Calculated properties

Zn2SeTe (R3m)
functional: GGA-PBEsol
lattice constant a: 4.141 Å
lattice parameter c: 81.02 Å
mass per unit volume: 5.586 g/cc
average distance from each atom to its closest neighbor: 2.499 Å
shortest Te–neighbor distance in the first coordination shell: 2.580 Å
longest Te–X distance (X = first-shell neighbor): 2.628 Å

Ag
functional: RPBE
average band velocity magnitude at EF: 13.75 10⁵ m/s
Hill shear modulus: 23.58 GPa
VRH Young's modulus: 63.88 GPa
elastic constant C11: 90.26 GPa
elastic constant C12: 64.63 GPa
elastic constant C44: 35.44 GPa
lab value: shear modulus = 28 GPa (single crystal), Young's modulus = 82.7 GPa (fcc), C11 = 124 GPa (single crystal, 300 K), C12 = 97.3 GPa, C44 = 43.7 GPa (single crystal)

orthorhombic Pt₅Ga₃ (Cmmm, orthorhombic), 15 GPa
functional: GGA-PBE
longest Pt–X distance (X = first-shell neighbor): 3.102 Å
volumetric change: -6.422 %

TaNbC2 (Cm)
functional: PET-MAD-S 1.6 (machine-learned potential)
ΔHf: -0.72 eV/atom

tetragonal Ga₃P₂Sb (I-4m2, tetragonal)
functional: PET-OMat-S (machine-learned potential)
elastic constant C44: 47.12 GPa
VRH Poisson's ratio: 0.246
hardness (Vickers, empirical estimate): 5.672 GPa
longitudinal acoustic velocity (polycrystalline average): 4.935 km s⁻¹
vt (polycrystal): 2.862 km s⁻¹
θD from the mean sound velocity: 329.2 K

rhombohedral Zr₂Ti₂VN₅ (R-3m, rhombohedral)
functional: GGA-PBEsol
ΔHf: -1.75 eV/atom

orthorhombic Al₆PAs₃Sb₂ (Pmm2, orthorhombic)
functional: DFT-LDA
lattice constant a: 4.089 Å
unit-cell edge length b: 4.089 Å
lattice parameter c: 17.24 Å
mass per unit volume: 3.809 g/cc
average distance from each atom to its closest neighbor: 2.484 Å
shortest Al–neighbor distance in the first coordination shell: 2.406 Å

EuGeSb2 (P3m1)
functional: SevenNet-l3i5 (machine-learned potential)
remark: doubtful: it relaxed to a cell whose proportions differ from the given one's by over 8%
elastic constant C44: 2.68 GPa
VRH Poisson's ratio: 0.402
longitudinal acoustic velocity (polycrystalline average): 2.289 km s⁻¹
vt (polycrystal): 0.925 km s⁻¹
θD from the mean sound velocity: 93.26 K

Zr2CrB2 (P4/mbm), +2% biaxial strain in the (001) plane
functional: GGA-PBE
remark: not the ground state
mean atomic volume: 13.5 Å^3/atom

tetragonal ScZrRu₃Ni₃ (P-4m2, tetragonal)
functional: GGA-PBEsol
average DOS within approximately ±0.2 eV of the Fermi level: 1.012 states/eV per atom

3C-SiC (F-43m, cubic), under biaxial strain of +1% in the (001) plane, other dimensions fixed
functional: GGA-PBEsol
static dielectric constant: 10.5
lab value: unstrained SiC (cubic, F-43m): static permittivity = 9.72 (298 K, infrared)

RuTiCN (P63mc), on the lattice of RuCrCN
functional: LAK
average DOS within approximately ±0.2 eV of the Fermi level: 0.323 states/eV per atom

MgZnSn2O6 (R3)
functional: HSE06@PBE
calculated lowest direct bandgap: 3.897 eV

orthorhombic CuFeBr₄ (Cmmm, orthorhombic)
functional: rSCAN
average DOS within approximately ±0.2 eV of the Fermi level: 0.503 states/eV per atom
spin polarisation near the Fermi level: -23.69 %
largest atomic spin magnetic moment: 3.760 Bohr magnetons

tetragonal Ba₂HfO₄ (I4/mmm, tetragonal)
functional: GGA-PBEsol
lowest Γ-point phonon frequency excluding acoustic modes (imaginary reported as negative): 88.04 cm-1

monoclinic Ta₃NbCN₃ (Cm, monoclinic)
functional: PET-OMAD-S (machine-learned potential)
Hill shear modulus: 51.79 GPa
VRH Young's modulus: 145.1 GPa
VRH Poisson's ratio: 0.401
longitudinal acoustic velocity (polycrystalline average): 5.362 km s⁻¹
vt (polycrystal): 2.180 km s⁻¹
θD from the mean sound velocity: 311.4 K

VWC (Pmn21), +0.8% uniaxial strain along [100]
functional: revPBE
calculated energy band gap: 0.00 eV

trigonal ordered Ge₀.₆₂₅Si₀.₃₇₅ (P3m1, trigonal), (0001) biaxial strain, ε = +3%
functional: PET-OMat-S (machine-learned potential)
mean atomic volume: 23.6 Å^3/atom

cubic LiPbH₃ (Pm-3m, cubic)
functional: LAK
Hill shear modulus: 37.24 GPa
VRH Young's modulus: 87.94 GPa
elastic constant C11: 96.94 GPa
elastic constant C12: 20.36 GPa
elastic constant C44: 36.56 GPa

tetragonal ZrOS (I-4m2, tetragonal)
functional: GGA-PBE
remark: doubtful: it includes the strain energy of another functional's geometry
ΔHf: -1.93 eV/atom

rhombohedral FePtPdNi (R3m, rhombohedral), (10-10) biaxial strain, ε = +2%
functional: GGA-PBEsol
lattice strain perpendicular to the (10-10) planes: -1.618 %

tetragonal Ga₃Ge₂ (P4/mbm, tetragonal)
functional: WC
remark: doubtful
average DOS within approximately ±0.2 eV of the Fermi level: 0.374 states/eV per atom

CrPCl (P3m1), on the lattice of CrAsCl
functional: r²SCAN+rVV10
net magnetic moment μ: 0.67 μB per atom

cubic Zn₄SnSiO₈ (F-43m, cubic), under +1.2% shear between [110] and [001]
functional: r²SCAN
remark: doubtful: the differences between the cells may be largely numerical noise or rounding
electron effective mass m*: 0.27 m0